compound, case, theory, remark, result
the reaction CH3CHOH* → CH3CHO* + H* on Rh(111), -, harmonic transition-state theory on RPBE//rev-vdW-DF2, -, "log10 of the rate constant of the forward reaction in s⁻¹ at 200 °C 6.8; log10 of the rate constant of the forward reaction in s⁻¹ at 300 °C 7.9; log10 of the rate constant of the forward reaction in s⁻¹ at 400 °C 8.7; log10(k_rev/s⁻¹) at 300 °C, per site at unit coverages 5.9"
the reaction CH2CH* → C2H2* + H* on Al-terminated γ-TiAl(110), -, harmonic transition-state theory on rev-vdW-DF2, this method missed its lab check on barriers, "log10 of the rate constant of the forward reaction in s⁻¹ at 200 °C 10.4; log10 of the rate constant of the forward reaction in s⁻¹ at 300 °C 10.9; log10 of the rate constant of the forward reaction in s⁻¹ at 400 °C 11.2; log10(k_rev/s⁻¹) at 300 °C, per site at unit coverages 4.7"
reaction Ir(EtCp)(chd)* → Ir(cyclo[CH2CHCHCHCHCH])(EtCp)* + H* on Ir(111), "chd: 1,3-cyclohexadiene", harmonic transition-state theory on r2SCAN+rVV10//rev-vdW-DF2, the same calculation in rev-vdW-DF2 missed its lab check on barriers, "log10 of the rate constant of the forward reaction in s⁻¹ at 200 °C 7.0; log10 of the rate constant of the forward reaction in s⁻¹ at 300 °C 8.2; log10 of the rate constant of the forward reaction in s⁻¹ at 400 °C 9.1; log10(k_rev/s⁻¹) at 300 °C, per site at unit coverages -17.6; log₁₀ of the surface reaction probability per collision from the gas phase at 300 °C 0.0"
HfHN* dissociation to HfN* + H* on HfN(100) (Hf/N termination), -, harmonic transition-state theory on rev-vdW-DF2, this method missed its lab check on barriers; the program warned about an electronic state, "log10 of the rate constant of the forward reaction in s⁻¹ at 200 °C 5.1; log10 of the rate constant of the forward reaction in s⁻¹ at 300 °C 6.5; log10 of the rate constant of the forward reaction in s⁻¹ at 400 °C 7.5; log10(k_rev/s⁻¹) at 300 °C, per site at unit coverages 10.2"
reaction MoH(EtCp)* → Mo(EtCp)* + H* on Mo(110), -, harmonic transition-state theory on r2SCAN+rVV10//rev-vdW-DF2, the same calculation in rev-vdW-DF2 missed its lab check on barriers, "log10 of the rate constant of the forward reaction in s⁻¹ at 200 °C 7.0; log10 of the rate constant of the forward reaction in s⁻¹ at 300 °C 8.2; log10 of the rate constant of the forward reaction in s⁻¹ at 400 °C 9.1; log10(k_rev/s⁻¹) at 300 °C, per site at unit coverages 8.5"
the reaction CH3NH* → CH3N* + H* on Si/Ti-terminated Ti5Si3(0001), -, harmonic transition-state theory on RPBE//rev-vdW-DF2, its magnetic state may differ from rev-vdW-DF2's; the program warned about an electronic state, log10 of the rate constant of the forward reaction in s⁻¹ at 200 °C 9.9; log10 of the rate constant of the forward reaction in s⁻¹ at 300 °C 10.5; log10 of the rate constant of the forward reaction in s⁻¹ at 400 °C 10.9
reaction (EtCp)* → cyclo[C(CHCH3)CHCHCHCH]* + H* on Al/Ni-terminated NiAl(110), -, harmonic transition-state theory on rev-vdW-DF2, this method missed its lab check on barriers, "log10 of the rate constant of the forward reaction in s⁻¹ at 200 °C 5.9; log10 of the rate constant of the forward reaction in s⁻¹ at 300 °C 7.1; log10 of the rate constant of the forward reaction in s⁻¹ at 400 °C 8.0; log10(k_rev/s⁻¹) at 300 °C, per site at unit coverages 8.0"
CH₃NH* → CH₃* + NH* on Si-terminated tetragonal WSi₂(112), -, harmonic transition-state theory on RPBE//rev-vdW-DF2, the surface itself rearranges, "log10 of the rate constant of the forward reaction in s⁻¹ at 200 °C -13.9; log10 of the rate constant of the forward reaction in s⁻¹ at 300 °C -9.3; log10 of the rate constant of the forward reaction in s⁻¹ at 400 °C -6.0; log10(k_rev/s⁻¹) at 300 °C, per site at unit coverages -14.2"
SiClN(CH₃)₂* → SiN(CH₃)₂* + Cl* on the Si-terminated C54-TiSi₂(111) surface, -, harmonic transition-state theory on RPBE//rev-vdW-DF2, -, "log10 of the rate constant of the forward reaction in s⁻¹ at 200 °C 9.4; log10 of the rate constant of the forward reaction in s⁻¹ at 300 °C 10.2; log10 of the rate constant of the forward reaction in s⁻¹ at 400 °C 10.8; log10(k_rev/s⁻¹) at 300 °C, per site at unit coverages 11.9"
surface reaction Al(N(CH₃)₂)(Cp)(ads) → Al(Cp)(ads) + N(CH₃)₂(ads) on RhAl(110) with Al/Rh termination, -, harmonic transition-state theory on optB88-vdW//rev-vdW-DF2, the same calculation in rev-vdW-DF2 missed its lab check on barriers, "log10 of the rate constant of the forward reaction in s⁻¹ at 200 °C 6.1; log10 of the rate constant of the forward reaction in s⁻¹ at 300 °C 7.2; log10 of the rate constant of the forward reaction in s⁻¹ at 400 °C 8.0; log10(k_rev/s⁻¹) at 300 °C, per site at unit coverages 8.1"
"cleavage of hydrogen from surface-bound CH₂CCH, with CHCCH and H both staying adsorbed, on RuAl(100) terminated by aluminum", -, harmonic transition-state theory on RPBE//rev-vdW-DF2, -, "log10 of the rate constant of the forward reaction in s⁻¹ at 200 °C -1.4; log10 of the rate constant of the forward reaction in s⁻¹ at 300 °C 1.2; log10 of the rate constant of the forward reaction in s⁻¹ at 400 °C 3.0; log10(k_rev/s⁻¹) at 300 °C, per site at unit coverages 2.4"
W(110) surface reaction Si(CH₃)₃(N(CH₃)₂) → Si(CH₃)₃ + N(CH₃)₂ (all species adsorbed), -, harmonic transition-state theory on r2SCAN+rVV10//rev-vdW-DF2, "the same calculation in rev-vdW-DF2 missed its lab check on barriers; only an estimate, as no saddle converged", "log10 of the rate constant of the forward reaction in s⁻¹ at 200 °C 7.5; log10 of the rate constant of the forward reaction in s⁻¹ at 300 °C 8.3; log10 of the rate constant of the forward reaction in s⁻¹ at 400 °C 8.9; log10(k_rev/s⁻¹) at 300 °C, per site at unit coverages -3.3; log₁₀ of the surface reaction probability per collision from the gas phase at 300 °C 0.0"
"CH₃Cl* dissociation to CH₃* + Cl* on Si-terminated RhSi(011), a MnP-type structure indexed with b < a < c", -, harmonic transition-state theory on r2SCAN+rVV10//rev-vdW-DF2, the same calculation in rev-vdW-DF2 missed its lab check on barriers, "log10 of the rate constant of the forward reaction in s⁻¹ at 200 °C 5.1; log10 of the rate constant of the forward reaction in s⁻¹ at 300 °C 6.3; log10 of the rate constant of the forward reaction in s⁻¹ at 400 °C 7.2; log10(k_rev/s⁻¹) at 300 °C, per site at unit coverages -12.1; log₁₀ of the surface reaction probability per collision from the gas phase at 300 °C -4.3"
reaction AlH(EtCp)* → AlH* + (EtCp)* on Al/Co-terminated CoAl(110), -, harmonic transition-state theory on r2SCAN+rVV10//rev-vdW-DF2, "the same calculation in rev-vdW-DF2 missed its lab check on barriers; the energy of spin polarization is rev-vdW-DF2's; no saddle, and the path may rise further; the slab's lower magnetic state isn't used", "log10 of the rate constant of the forward reaction in s⁻¹ at 200 °C 3.5; log10 of the rate constant of the forward reaction in s⁻¹ at 300 °C 5.2; log10 of the rate constant of the forward reaction in s⁻¹ at 400 °C 6.4; log10(k_rev/s⁻¹) at 300 °C, per site at unit coverages 5.9"
CCCCC* → CCCC* + C* on Co/Si-terminated CoSi(100), -, harmonic transition-state theory on optB88-vdW//rev-vdW-DF2, "the same calculation in rev-vdW-DF2 missed its lab check on barriers; the saddle has no imaginary mode on a rigid slab; the barrier may be too low, as DFT didn't follow the whole path", log10 of the rate constant of the forward reaction in s⁻¹ at 200 °C -3.0; log10 of the rate constant of the forward reaction in s⁻¹ at 300 °C -0.2; log10 of the rate constant of the forward reaction in s⁻¹ at 400 °C 1.7
"cleavage of hydrogen from surface-bound SiH₃CH₂CHCH₂, with SiH₂CH₂CHCH₂ and H both staying adsorbed, on NiSi₂(111) terminated by silicon", -, harmonic transition-state theory on rev-vdW-DF2, this method missed its lab check on barriers, "log10 of the rate constant of the forward reaction in s⁻¹ at 200 °C 5.0; log10 of the rate constant of the forward reaction in s⁻¹ at 300 °C 6.2; log10 of the rate constant of the forward reaction in s⁻¹ at 400 °C 7.1; log10(k_rev/s⁻¹) at 300 °C, per site at unit coverages 1.3; log₁₀ of the surface reaction probability per collision from the gas phase at 300 °C -3.2"
reaction Mo(Cp)* → Mo(cyclo[CCHCHCHCH])* + H* on Si-terminated Mo3Si(110), -, harmonic transition-state theory on rev-vdW-DF2, this method missed its lab check on barriers, "log10 of the rate constant of the forward reaction in s⁻¹ at 200 °C -3.8; log10 of the rate constant of the forward reaction in s⁻¹ at 300 °C -1.0; log10 of the rate constant of the forward reaction in s⁻¹ at 400 °C 0.9; log10(k_rev/s⁻¹) at 300 °C, per site at unit coverages 4.2"
reaction Ru(chd)(CO)3* + O* → Ru(cyclo[CH2CHCHCHCHCH])(CO)3* + OH* on Ru(0001) precovered with 7.5 O per nm², "1.59 nm² cell, chd: 1,3-cyclohexadiene", harmonic transition-state theory on rev-vdW-DF2, "this method missed its lab check on clean surfaces' barriers; may be too fast, as any rise to the separated fragments isn't counted", "log10 of the forward rate constant in s⁻¹ at 200 °C, per site at unit coverages -1.3; log10 of the forward rate constant in s⁻¹ at 300 °C, per site at unit coverages 1.4; log10 of the forward rate constant in s⁻¹ at 400 °C, per site at unit coverages 3.3"
surface reaction CHNH₂_ads → NH₂_ads + CH_ads over Cu(111), -, harmonic transition-state theory on r2SCAN+rVV10//rev-vdW-DF2, the same calculation in rev-vdW-DF2 missed its lab check on barriers, "log10 of the rate constant of the forward reaction in s⁻¹ at 200 °C -0.1; log10 of the rate constant of the forward reaction in s⁻¹ at 300 °C 2.0; log10 of the rate constant of the forward reaction in s⁻¹ at 400 °C 3.5; log10(k_rev/s⁻¹) at 300 °C, per site at unit coverages 4.2"
reaction Ni(acac)* → Ni* + acac* on Ni/Si-terminated NiSi(111), acac: acetylacetonate, harmonic transition-state theory on r2SCAN+rVV10//rev-vdW-DF2, "the same calculation in rev-vdW-DF2 missed its lab check on barriers; the barrier may be far too high, as the path may not begin at the reactant's lowest pose", "log10 of the rate constant of the forward reaction in s⁻¹ at 200 °C 3.5; log10 of the rate constant of the forward reaction in s⁻¹ at 300 °C 5.3; log10 of the rate constant of the forward reaction in s⁻¹ at 400 °C 6.6; log10(k_rev/s⁻¹) at 300 °C, per site at unit coverages 2.5"
reaction Al(N(CH3)2)2I* → Al(N(CH3)2)I* + N(CH3)2* on Al-terminated θ-CuAl2(001), -, harmonic transition-state theory on optB88-vdW//rev-vdW-DF2, the same calculation in rev-vdW-DF2 missed its lab check on barriers, "log10 of the rate constant of the forward reaction in s⁻¹ at 200 °C 4.4; log10 of the rate constant of the forward reaction in s⁻¹ at 300 °C 6.1; log10 of the rate constant of the forward reaction in s⁻¹ at 400 °C 7.2; log10(k_rev/s⁻¹) at 300 °C, per site at unit coverages 6.4; log₁₀ of the surface reaction probability per collision from the gas phase at 300 °C 0.0"
CH₂NC(CH₃)NCH* → CH₂NC(CH₃)NC* + H* step on the Ni-terminated δ-Ni₂Si(100) slab (axes b < a < c), -, harmonic transition-state theory on rev-vdW-DF2, this method missed its lab check on barriers, "log10 of the rate constant of the forward reaction in s⁻¹ at 200 °C 7.8; log10 of the rate constant of the forward reaction in s⁻¹ at 300 °C 8.8; log10 of the rate constant of the forward reaction in s⁻¹ at 400 °C 9.5; log10(k_rev/s⁻¹) at 300 °C, per site at unit coverages 9.3"
the reaction Ta(CH3C(CH2)(CH3)N)(N(CH3)2)3* → Ta(N(CH3)2)3* + CH3C(CH2)(CH3)N* on Si-terminated TaSi2(10-12), -, harmonic transition-state theory on RPBE//rev-vdW-DF2, "the barrier may be far too high, as the path may not begin at the reactant's lowest pose", "log10 of the rate constant of the forward reaction in s⁻¹ at 200 °C -17.4; log10 of the rate constant of the forward reaction in s⁻¹ at 300 °C -12.3; log10 of the rate constant of the forward reaction in s⁻¹ at 400 °C -8.7; log10(k_rev/s⁻¹) at 300 °C, per site at unit coverages -24.8"
CH₃NCH₂* → CH₃NCH* + H* on Al/Sc-terminated Al₃Sc(111), -, harmonic transition-state theory on rev-vdW-DF2, this method missed its lab check on barriers, "log10 of the rate constant of the forward reaction in s⁻¹ at 200 °C 7.7; log10 of the rate constant of the forward reaction in s⁻¹ at 300 °C 8.7; log10 of the rate constant of the forward reaction in s⁻¹ at 400 °C 9.3; log10(k_rev/s⁻¹) at 300 °C, per site at unit coverages 8.4; log₁₀ of the surface reaction probability per collision from the gas phase at 300 °C 0.0"
dissociation of adsorbed SiFI₂ into SiI₂* and F* on Si-terminated t-MoSi₂(112) (tetragonal), -, harmonic transition-state theory on r2SCAN+rVV10//rev-vdW-DF2, "the same calculation in rev-vdW-DF2 missed its lab check on barriers; only an estimate, as no saddle converged", log10 of the rate constant of the forward reaction in s⁻¹ at 200 °C 7.1; log10 of the rate constant of the forward reaction in s⁻¹ at 300 °C 8.0; log10 of the rate constant of the forward reaction in s⁻¹ at 400 °C 8.7
dissociation step MoO(HCl)(NH)(ad) → MoO(NH)(ad) + HCl(ad) on β-Mo₂N(001) with mixed Mo/N termination, -, harmonic transition-state theory on optB88-vdW//rev-vdW-DF2, "the same calculation in rev-vdW-DF2 missed its lab check on barriers; the barrier may be far too high, as the path may not begin at the reactant's lowest pose; only an estimate, as no saddle converged", "log10 of the rate constant of the forward reaction in s⁻¹ at 200 °C 2.7; log10 of the rate constant of the forward reaction in s⁻¹ at 300 °C 4.4; log10 of the rate constant of the forward reaction in s⁻¹ at 400 °C 5.6; log10(k_rev/s⁻¹) at 300 °C, per site at unit coverages 3.0"
CH(ads) → C(ads) + H(ads) on Ni(111), -, harmonic transition-state theory on r2SCAN+rVV10//rev-vdW-DF2, the same calculation in rev-vdW-DF2 missed its lab check on barriers, "log10 of the rate constant of the forward reaction in s⁻¹ at 200 °C 1.0; log10 of the rate constant of the forward reaction in s⁻¹ at 300 °C 3.2; log10 of the rate constant of the forward reaction in s⁻¹ at 400 °C 4.7; log10(k_rev/s⁻¹) at 300 °C, per site at unit coverages 6.3"
AlHCl₂* → AlHCl* + Cl* on Al/Ir-terminated IrAl(110), -, harmonic transition-state theory on rev-vdW-DF2, this method missed its lab check on barriers; a bond is so stretched that an adsorbate may be little more than its pieces, "log10 of the rate constant of the forward reaction in s⁻¹ at 200 °C 9.0; log10 of the rate constant of the forward reaction in s⁻¹ at 300 °C 9.6; log10 of the rate constant of the forward reaction in s⁻¹ at 400 °C 10.0; log10(k_rev/s⁻¹) at 300 °C, per site at unit coverages 11.4"